Formula; Space group; System; Method; Remark; Result
α-quartz germania; P3121, no. 152; vacancy-assisted diffusion of substitutional S on O sites, +2 charge state; DFT (r2SCAN); -; "migration energy along [0 0 1] 2.82 eV; highest saddle-point energy for solute jumps 1.98 eV; activation barrier for 3D migration (upper bound) 2.89 eV"
zinc blende gallium(III) phosphide; F-43m, no. 216; migration of the Au interstitial, -1 charge state; DFT (r2SCAN); -; barrier to long-range migration in three dimensions 1.08 eV
wurtzite zinc(II) oxide; -; vacancy-assisted diffusion of substitutional Sc on Zn sites, -1 charge state; RPA+ on HSE06's orbitals; this method missed its lab check; energy barrier for diffusion within the (0 0 1) plane 1.34 eV
anatase titania; -; vacancy-assisted diffusion of substitutional Y on Ti sites, -5 charge state; DFT (r2SCAN); "The guest and the vacancy have formal charges of one sign, so they may repel, and be kept together only by the definition; this method missed its lab check"; migration energy along the [0 1 0] direction 2.14 eV
fcc platinum; Fm-3m, no. 225; vacancy-assisted diffusion of substitutional Ti on Pt sites; DFT (r2SCAN); The lowest form has the vacancy as far from the guest as the definition allows, so they may repel, and be kept together only by the definition; "barrier to long-range migration in three dimensions 1.63 eV; highest saddle-point energy for solute jumps 1.63 eV; Q (diffusion) 2.19 eV; vacancy formation energy (Evf) 0.58 eV; solute-vacancy binding energy (positive = attractive) 0.02 eV"
zinc blende boron arsenide; -; migration of the N interstitial, -1 charge state; RPA+ on r2SCAN's orbitals; "r2SCAN's own value at that k-point differs by 0.40 eV from that with the cell's usual sampling, so the defect's levels disperse or its state differs; this method missed its lab check"; E_mig for diffusion in three dimensions 1.49 eV
diamond-cubic germanium; Fd-3m, no. 227; migration of the Mo interstitial, neutral; hybrid DFT (HSE06); "At the highest saddle the closed shell isn't the lowest electronic state; If the spin changes on the way, to 2 unpaired electrons, the barrier in r2SCAN in the smaller cell could be as low as 0.80 eV; If the spin changes on the way, to 4 unpaired electrons, the barrier in r2SCAN could be as low as 0.80 eV; If the spin changes on the way, to 4 unpaired electrons, the barrier in HSE06 could be as low as 0.87 eV"; barrier to long-range migration in three dimensions 1.45 eV
monoclinic zirconium dioxide; -; migration of the C interstitial, +4 charge state; CCSD(T) embedded in RPA+; this method missed its lab check; migration energy along the [0 0 1] direction 0.92 eV
ordered Ga0.5Al0.5N; Pmc21, no. 26; migration of the N vacancy, ion charge: -3, path: the easiest; r2SCAN on a learned potential's paths; -; migration barrier Em 2.78 eV
corundum aluminum oxide; R-3c, no. 167; migration of the Pt interstitial, neutral; hybrid DFT (HSE06); r2SCAN's barrier changed by +0.32 eV from the smaller supercell to the larger, so it may not be converged in the cell's size; barrier to long-range migration in three dimensions 1.21 eV
ZnTe; -; Zr migration by the interstitial mechanism, zinc-blende, charge +1, unpaired electrons: 3; RPA+ on r2SCAN's orbitals; "The search reached its limit of time before it had tried every likely hop, so a lower path is likelier than usual; If the spin changes on the way, to 1 unpaired electrons, the barrier in r2SCAN could be as low as 1.38 eV; this method missed its lab check"; E_mig for diffusion in three dimensions 2.10 eV
AgAl3As2Te2; P-4m2; Ag migration by the vacancy mechanism, charge: 1, path: the easiest; HSE06 on a learned potential's paths; -; migration barrier Em 0.42 eV
HfZrO4; Pc; H migration by the interstitial mechanism, ordered ferroelectric, charge +1; hybrid DFT (HSE06); -; migration energy barrier Em parallel to the (0 1 0) plane 0.84 eV
PtLa2BaO5; P4/mbm, no. 127; migration of the Ba vacancy, ion charge: 2, path: the easiest; r2SCAN on a learned potential's paths; -; migration barrier Em 4.31 eV
Zn3V2O8; Cmce; Zn migration by the vacancy mechanism, charge: 2, path: the easiest; HSE06 on a learned potential's paths; -; migration barrier Em 0.78 eV
zinc blende ZnS; F-43m, no. 216; vacancy-assisted diffusion of substitutional N on S sites, -1 charge state; DFT (r2SCAN); The lowest form's or the saddle's largest moves, in the smaller cell and then in HSE06, add up to over 0.8 Å, so HSE06's value is less sure; "barrier to long-range migration in three dimensions 3.35 eV; highest saddle-point energy for solute jumps 3.35 eV"
Nb2Ba4O9; P63/m, no. 176; migration of the Ba vacancy, ion charge: 2, path: the easiest; HSE06 on a learned potential's paths; -; migration barrier Em 0.95 eV
InGaAs2; -; Ni migration by the interstitial mechanism, ordered zinc-blende, charge 0; CCSD(T) embedded in RPA+; "The program warned of gap_may_close; The region's orbitals weren't clearly set apart from the rest in both structures, so the two regions may not be alike"; E_mig for diffusion in three dimensions 0.62 eV
zinc blende boron nitride; F-43m, no. 216; migration of the O interstitial, neutral; hybrid DFT (HSE06); -; barrier to long-range migration in three dimensions 2.49 eV
cuprite copper(I) oxide; -; migration of the Na interstitial, +1 charge state; DFT (r2SCAN); this method missed its lab check; E_mig for diffusion in three dimensions 0.13 eV
zinc blende indium(III) phosphide; -; vacancy-assisted diffusion of substitutional Ga on In sites, -3 charge state; RPA+ on HSE06's orbitals; this method missed its lab check; E_mig for diffusion in three dimensions 2.25 eV
zinc blende cadmium telluride; -; migration of the Pt interstitial, neutral; RPA+ on HSE06's orbitals; this method missed its lab check; E_mig for diffusion in three dimensions 0.54 eV
La2O3; P-3m1; Pd migration by the interstitial mechanism, hexagonal, charge 0; hybrid DFT (HSE06); -; migration energy barrier Em parallel to the (0 0 1) plane 0.18 eV
YOF; R-3m; Si migration by the interstitial mechanism, rhombohedral, charge 0; DFT (r2SCAN); "In r2SCAN a form with the displaced host atom further from the guest, or the host further rearranged, lies up to 0.4 eV below the lowest compact form; In r2SCAN the search met a form with two or more host atoms on other elements' sites, 1.7 eV under the path's top"; "migration energy barrier Em parallel to the (0 0 1) plane 1.10 eV; activation barrier for 3D migration (upper bound) 1.40 eV"
4H-silicon carbide; -; vacancy-assisted diffusion of substitutional S on Si sites, +1 charge state, unpaired electrons: 1; hybrid DFT (HSE06); this method missed its lab check; energy barrier for diffusion within the (0 0 1) plane 6.19 eV
zinc blende gallium antimonide; F-43m, no. 216; migration of the Hf interstitial, +2 charge state, unpaired electrons: 2; DFT (r2SCAN); If the spin changes on the way, to 0 unpaired electrons, the barrier in r2SCAN could be as low as 1.38 eV; barrier to long-range migration in three dimensions 1.60 eV
ordered In0.5Al0.5N; Pna21, no. 33; migration of the Al vacancy, ion charge: 3, path: the easiest; r2SCAN on a learned potential's paths; -; migration barrier Em 3.18 eV
β-gallium(III) oxide; -; migration of the C interstitial, +4 charge state; hybrid DFT (HSE06); this method missed its lab check; migration energy along the [0 1 0] direction 1.45 eV
zinc blende gallium(III) arsenide; -; migration of the F interstitial, -1 charge state; RPA+ on HSE06's orbitals; not checked against measurements; E_mig for diffusion in three dimensions 1.07 eV
Cu2SiS3; Cmc21, no. 36; migration of the Cu vacancy, ion charge: 1, path: the easiest; r2SCAN on a learned potential's paths; -; migration barrier Em 0.66 eV
LaAlO3; R-3c; Cl migration by the vacancy mechanism, rhombohedral, on O's site, paired with a vacancy of O, charge +3; hybrid DFT (HSE06); The guest and the vacancy have formal charges of one sign, so they may repel, and be kept together only by the definition; "barrier to long-range migration in three dimensions 0.93 eV; highest saddle-point energy for solute jumps 0.93 eV"
bulk 2H-molybdenum disulphide; P63/mmc, no. 194; migration of the Cr interstitial, +1 charge state, unpaired electrons: 5; hybrid DFT (HSE06); -; migration energy barrier Em parallel to the (0 0 1) plane 0.56 eV